{"formula": "AgAs2Ga2InS2", "sg": "Pmc21", "xc": "HSE06", "calculated energy gap [eV]": 1.2}
{"formula": "MgSi10C10", "sg": "P3m1", "xc": "HSE06", "calculated energy gap [eV]": 1.4}